We ran HSE06 hybrid DFT on the silver-tin pair (Ag_{Zn}–Sn_{Zn}) in wurtzite zinc monoxide (charge +2, spin 1/2, about C1 symmetry, nucleus: Zn with 4 O at 1.96 to 1.98 Å, 3.44 Å from the atom with the most spin) and found that its ⁶⁷Zn electric quadrupole coupling e²qQ/h is 2.90 MHz, its quadrupole asymmetry parameter is 0.74, its spin-up minus spin-down electron count in the atom's Voronoi cell is 0.002 electrons, its s-orbital spin population in the atom's PAW sphere is -0.001 electrons, its atomic p spin population ρ_p (PAW sphere) is -0.001 electrons and its atomic d spin population ρ_d (PAW sphere) is 0.005 electrons.